Calculated properties

H-terminated Ge dangling bond (Ge2O≡Ge-H) near the HfO2/Ge(001) interface, 0.3 Å into the Ge from interface 2, the lower (001) face of Ge against HfO2 by HISS (remark: one site in one model; shallow levels aren't counted; a lower structure may be missing) -> stable charge state throughout the Ge band gap 0.00 e
H-terminated Ge dangling bond (Ge2O≡Ge-H) near the Al2O3/Ge(001) interface, 0.8 Å into the Ge from interface 1, the upper (001) face of Ge against Al2O3 by HSE (remark: one site in one model; shallow levels aren't counted; a lower structure may be missing) -> stable charge state throughout the Ge band gap 0.00 e
a Ge dangling bond (backed by three O) with added F near the interface of nitrided GeO2 on Ge(001), 5.1 Å into the amorphous GeO2 from interface 1 by HISS (remark: one site in one model; shallow levels aren't counted; a lower structure may be missing) -> stable charge state throughout the Ge band gap 0.00 e
near-interface trivalent germanium (two Ge back bonds, one O back bond), SiO2 on Ge(001), 0.6 Å into the Ge from interface 1 by TASK (remark: one site in one model; shallow levels aren't counted) -> stable charge state throughout the Ge band gap -1 e